* MgSc<sub>2</sub>Pd<sub>3</sub> [#164], (10-10) surface plane, 11.9 Å film: WC work function 3.17 eV
* MgCd<sub>4</sub>S<sub>3</sub>Se<sub>2</sub> [#1], neutral Se antisite on the S site (Se<sub>S</sub>) (next to 1 Cd and 3 Mg), 30-atom cell: AM05 calculated largest gap near E<sub>F</sub> 0.985 eV, calculated electronic gap between occupied and empty levels 0.985 eV
* Bi<sub>3</sub>SbSeTe<sub>5</sub> [#44]: DFT (PBEsol) enthalpy of formation -0.07 eV per atom
* Mg<sub>2</sub>MnO<sub>3</sub> [#12], Ca incorporated on the Mg sublattice (Ca<sub>Mg</sub>), 1 in 8: r2SCANh calculated largest gap near E<sub>F</sub> 3.358 eV, calculated electronic gap between occupied and empty levels 3.358 eV, total magnetization of the cell 0.000 μB, highest spin magnetic moment among all atomic sites 4.412 μB
* SrPd4Si4 [I4/m]: PET-OMat-S (machine-learned potential) lowest Γ-point phonon frequency excluding acoustic modes (imaginary reported as negative) -46.15 cm^-1
* Sr<sub>3</sub>Al<sub>2</sub>Si<sub>2</sub> [#71], (010) surface plane, 11.9 Å film: hybrid DFT (HSE06) density of states N(E) averaged over approximately E<sub>F</sub> ± 0.2 eV 0.333 states/eV per atom
* VW<sub>5</sub>Mo<sub>6</sub> [#71], neutral vanadium antisite on the Mo site (next to 1 V and 7 W), 24-atom cell: DFT (r2SCAN) average outward displacement of the defect's nearest neighbors -0.013 angstrom, maximum host-atom displacement Δr<sub>max</sub> 0.015 angstrom
* CsRbZn<sub>2</sub>P<sub>2</sub> [#164], (11-20) surface plane, 4.1 Å film: HLE16 E<sub>vac</sub> − E<sub>VBM</sub> 3.33 eV
* Pd<sub>6</sub>Ga<sub>8</sub>Al [#148], (0001) surface plane, 10.3 Å film: BLYP (remark: doubtful) density of states N(E) averaged over approximately E<sub>F</sub> ± 0.2 eV 0.440 states/eV per atom
* FeCo<sub>2</sub>PtNi<sub>4</sub> [#99], neutral Ni antisite on the Pt site (Ni<sub>Pt</sub>), 32-atom cell, from the pure elements: PET-OMat-S (machine-learned potential) formation energy 0.35 eV
* Nb<sub>5</sub>Mo<sub>3</sub> [#123], (110) surface plane, 9.1 Å film: DFT (r2SCAN) mean distance to the closest neighbouring atom 2.690 angstrom, height difference between the highest and lowest nuclei in the film 6.728 angstrom, shortest nearest-neighbor distance 2.679 angstrom
* InAl<sub>5</sub>As<sub>6</sub> [#5], (100) surface plane, 6.1 Å film: EV93 electron affinity (EA) 4.51 eV
* VSn<sub>3</sub>S<sub>3</sub>Se<sub>5</sub> [#6], two-dimensional structure, 2 layers: optPBE-vdW work function 5.79 eV
* B2 PdCu [Pm-3m], Ti substituting for Pd, 1 in 16: optPBE-vdW density of states N(E) averaged over approximately E<sub>F</sub> ± 0.4 eV 0.535 states/eV per atom
* Ta<sub>3</sub>Pd [#65]: EAM (force field) (remark: doubtful: it relaxed to a cell whose proportions differ from the given one's by over 8%; without LO-TO splitting) highest phonon wavenumber at q = 0 (without LO–TO splitting) 171 cm^-1
* Fe<sub>5</sub>Ir [#123], (101) surface plane, 10.7 Å film: DFT (r2SCAN) density of states N(E) averaged over approximately E<sub>F</sub> ± 0.2 eV 0.563 states/eV per atom, spin polarization ratio near the Fermi energy -41.97 %, highest spin magnetic moment among all atomic sites 3.304 μB
* Zr<sub>5</sub>NbB<sub>3</sub>C<sub>2</sub> [#12]: MACE-MPA-0 (machine-learned potential) compression modulus 181 GPa
* TiRh<sub>5</sub>Ga<sub>4</sub> [#123], (110) surface plane, 6.2 Å film: PET-OMAD-S (machine-learned potential) surface energy per unit area 1.51 J/m^2
* KSrRhH<sub>6</sub> [#216], (110) surface plane, 8.1 Å film: HISS (remark: doubtful: it includes the strain energy of another functional's geometry) surface energy per unit area 0.42 J/m^2
* RbLiCrO<sub>4</sub> [#173], S incorporated on the O sublattice (S<sub>O</sub>) (5-fold site), 1 in 24: GW (G₀W₀@r2SCAN) calculated largest gap near E<sub>F</sub> 5.297 eV, calculated electronic gap between occupied and empty levels 5.297 eV
* K<sub>3</sub>F<sub>2</sub>Br [#71], (100) surface plane, 4.3 Å film: r2SCAN+SOC (remark: doubtful: it includes the strain energy of another functional's geometry) surface energy per unit area 0.28 J/m^2
* YAg7Al5 [C2]: r2SCAN+SOC density of states N(E) averaged over approximately E<sub>F</sub> ± 0.4 eV 0.277 states/eV per atom
* Ba<sub>2</sub>In<sub>7</sub>Al [#21]: OFR2 density of states N(E) averaged over approximately E<sub>F</sub> ± 0.4 eV 0.299 states/eV per atom
* GaAlSe2, sheet: vdW-DF2 calculated largest gap near E<sub>F</sub> 2.305 eV, calculated electronic gap between occupied and empty levels 2.305 eV